{"compound": "an extra Ni atom in amorphous ZnSnO3", "system": "charge +2, mean over cells", "method": "DFT-r2SCAN", "remark": "a learned potential made the glass", "Q_Bader(Ni) at the saddle point of the migration path [e]": 1.17, "N↑ − N↓ at the saddle point of migration [μB]": 2, "distance from Ni to its nearest atom at the transition state of migration [Å]": 1.88, "transition-state strain energy of the glass matrix for migration [eV]": 2.78}
{"compound": "Mo3Si (molybdenum silicide)", "space_group": "Pm-3n, no. 223", "system": "Ni diffusion via vacancies, on Mo's site, paired with a vacancy of Mo", "method": "DFT-r2SCAN", "Q_Bader(Ni), lowest-energy state [e]": -0.13, "magnetic moment of the nickel atom in the minimum-energy configuration [μB]": 0, "relaxation volume in the lowest-energy state [Å³]": -9.1, "shortest Ni-Si distance in the lowest-energy state [Å]": 2.50, "shortest Ni-Mo distance in the lowest-energy state [Å]": 2.64}